We ran r2SCAN on the cubic LiNaSiH6 (110) surface (F-43m) (7.5 Å thick) and found that its γ_surf is 0.42 J/m².
We ran WC on the orthorhombic perovskite MgGeO3 (001) surface (7.4 Å thick) (remark: doubtful: it includes the strain energy of another functional's geometry) and found that its γ_surf is 1.40 J/m².
When the (010) surface of ZrTiSiGe (P21/m) (7.4 Å film) is calculated with PET-MAD-S 1.6 (machine-learned potential), the γ_surf is 1.81 J/m².
We ran PBE+D3(BJ) on the (100) surface of Ga3As2Sb (I-4m2) (10.3 Å film) (remark: doubtful: it includes the strain energy of another functional's geometry) and found that its γ_surf is 0.75 J/m².